Computed values

formula, space group, case, functional, remark, result
CuMg3Cl8, -, "nanosheet, both in-plane lattice constants changed by +1.6%", SevenNet-l3i5 (machine-learned potential), -, strain-induced change in total energy 2.628 meV per atom; avg. in-plane σ_2D (tension > 0) 0.665 N/m
ordered Ba0.25Sr0.75F2, "R-3m, #166", biaxially strained by -1% in the (0001) plane, PET-MAD-S 1.6+D3(BJ) (machine-learned potential), -, strain-induced change in total energy 1.240 meV per atom; mean biaxial stress (tension positive) -1.181 GPa
NiCo3Si4, "R3, #146", biaxially strained by -2% in the (11-20) plane, GFN1-xTB (tight binding), -, strain-induced change in total energy 6.832 meV per atom; mean biaxial stress (tension positive) -4.755 GPa
Y2Sc5N7, R-3m, +2% biaxial strain in the (0001) plane, PET-MAD-S 1.6 (machine-learned potential), -, strain-induced change in total energy 12.09 meV per atom; mean biaxial stress (tension positive) 7.653 GPa
ZnNiLa2O6, "R-3, #148", under uniaxial strain of +3% in the [0001] direction, MACE-MPA-0 (machine-learned potential), -, strain-induced change in total energy 5.624 meV per atom; applied uniaxial stress (σ > 0 for tension) 4.880 GPa
ordered MgZr0.5Ti0.5S3, "R3, #146", "uniaxial strain ∥ [11-20]: -3%, transverse dimensions constant", PET-OMAD-S (machine-learned potential), -, strain-induced change in total energy 6.818 meV per atom; applied uniaxial stress (σ > 0 for tension) -3.779 GPa
W, Im-3m, -1.5% biaxial strain in the (001) plane, GFN1-xTB (tight binding), -, strain-induced change in total energy 10.06 meV per atom; mean biaxial stress (tension positive) -6.441 GPa
NbTl3S2Se2, "Fmm2, #42", biaxially strained by -3.6% in the (001) plane, DFT-PBEsol, -, strain-induced change in total energy 14.49 meV per atom; mean biaxial stress (tension positive) -2.322 GPa
rhombohedral germanium telluride, -, "(0001) in-plane biaxial strain of +2%, no out-of-plane cell relaxation", DFT-PBE, -, strain-induced change in total energy 7.126 meV per atom; mean biaxial stress (tension positive) 1.899 GPa
NiPt2Fe, "P4/mmm, #123", "uniaxial strain ∥ [001]: +2.4%, transverse dimensions constant", MACE-MPA-0 (machine-learned potential), -, strain-induced change in total energy 6.395 meV per atom; applied uniaxial stress (σ > 0 for tension) 6.293 GPa
ordered PbS0.25Se0.25Te0.5, "C2/m, #12", "uniaxial strain ∥ [100]: +1.5%, transverse dimensions constant", DFT (LDA), -, strain-induced change in total energy 1.539 meV per atom; applied uniaxial stress (σ > 0 for tension) 1.159 GPa
ferroelectric lithium niobate, -, "uniaxial strain ∥ [11-20]: -1.5%, transverse dimensions constant", DFT-PBE, -, strain-induced change in total energy 1.443 meV per atom; applied uniaxial stress (σ > 0 for tension) -2.903 GPa
ordered Ga0.75In0.125Al0.125N, "P-42m, #111", biaxially strained by +0.5% in the (001) plane, GFN1-xTB (tight binding), -, strain-induced change in total energy 0.288 meV per atom; mean biaxial stress (tension positive) 0.683 GPa
Zn2MgO3, "Cmc21, #36", biaxially strained by +1.5% in the (001) plane, PET-MAD-S 1.6 (machine-learned potential), -, strain-induced change in total energy 3.449 meV per atom; mean biaxial stress (tension positive) 3.025 GPa
ordered KTa0.5Nb0.5O3, "R3m, #160", biaxially strained by -3% in the (11-20) plane, DFT-r2SCAN, doubtful, strain-induced change in total energy 26.96 meV per atom
Ni2CoFe, "Pmm2, #25", biaxially strained by -1% in the (001) plane, PET-OMat-S (machine-learned potential), -, strain-induced change in total energy 1.587 meV per atom; mean biaxial stress (tension positive) -2.393 GPa
ordered Sn0.2Si0.3Ge0.5, "I-4m2, #119", "(001) in-plane biaxial strain of +2.4%, no out-of-plane cell relaxation", GFN1-xTB (tight binding), -, strain-induced change in total energy 13.43 meV per atom; mean biaxial stress (tension positive) 3.382 GPa
AuCoSi2, "Pmn21, #31", under uniaxial strain of -3.6% in the [100] direction, SevenNet-0 (machine-learned potential), doubtful: it relaxed to a cell whose proportions differ from the given one's by over 8%, strain-induced change in total energy 3.176 meV per atom; applied uniaxial stress (σ > 0 for tension) -2.146 GPa
NbTi2HfN4, "P4mm, #99", biaxially strained by -0.75% in the (100) plane, PET-MAD-S 1.6 (machine-learned potential), -, strain-induced change in total energy 1.391 meV per atom; mean biaxial stress (tension positive) -2.912 GPa
Ga7P6As, "R3m, #160", applied [0001]–[1-100] shear of +6.75%, PET-MAD-S 1.6 (machine-learned potential), -, strain-induced change in total energy 12.88 meV per atom; shearing stress 3.045 GPa
Sc2InGaO6, R3, +4.5% shear strain between [0001] and [11-20], MACE-MPA-0 (machine-learned potential), -, strain-induced change in total energy 5.150 meV per atom; shearing stress 3.112 GPa
TiSi (titanium monosilicide), "Cmmm, #65", biaxially strained by +3% in the (100) plane, DFT-r2SCAN, doubtful, strain-induced change in total energy 14.92 meV per atom
Sn2GeSi5, Cm, +1.6% uniaxial strain along [001], GFN1-xTB (tight binding), -, strain-induced change in total energy 1.226 meV per atom; applied uniaxial stress (σ > 0 for tension) 1.040 GPa
Os2RbO6, "Fd-3m, #227", "(001) in-plane biaxial strain of -2.25%, no out-of-plane cell relaxation", MACE-MPA-0 (machine-learned potential), -, strain-induced change in total energy 12.90 meV per atom; mean biaxial stress (tension positive) -6.369 GPa
TiSO5, "Pnma, #62", biaxially strained by +1.6% in the (100) plane, PET-OMAD-S (machine-learned potential), -, strain-induced change in total energy 3.442 meV per atom; mean biaxial stress (tension positive) 2.469 GPa
Cd2Mg5O7, "C2/m, #12", biaxially strained by -2% in the (001) plane, DFT-PBEsol, -, strain-induced change in total energy 8.118 meV per atom; mean biaxial stress (tension positive) -6.377 GPa
CoVSi, "Pnma, #62", biaxially strained by -1% in the (001) plane, PET-OMAD-S (machine-learned potential), -, strain-induced change in total energy 2.836 meV per atom; mean biaxial stress (tension positive) -3.932 GPa
NiPtSi2, "Pmc21, #26", under uniaxial strain of -2.4% in the [010] direction, PET-OMAD-S (machine-learned potential), -, strain-induced change in total energy 3.761 meV per atom; applied uniaxial stress (σ > 0 for tension) -3.852 GPa
LaAlO3 (LAO), "I4/mcm, #140", applied [110]–[001] shear of +4.5%, DFT-PBEsol, -, strain-induced change in total energy 8.540 meV per atom; shearing stress 6.278 GPa
hexagonal boron nitride, -, under uniaxial strain of +3% in the [11-20] direction, DFT (LDA), -, strain-induced change in total energy 20.29 meV per atom; applied uniaxial stress (σ > 0 for tension) 25.01 GPa
LaAgPb5, P4/mmm, "+1.5% biaxial strain in the (001) plane, other dimensions held", DFT-PBEsol, doubtful, strain-induced change in total energy 4.154 meV per atom
MgS (magnesium sulfide), "P63mc, #186", under uniaxial strain of -0.5% in the [1-100] direction, DFT-PBE, -, strain-induced change in total energy 0.100 meV per atom; applied uniaxial stress (σ > 0 for tension) -0.276 GPa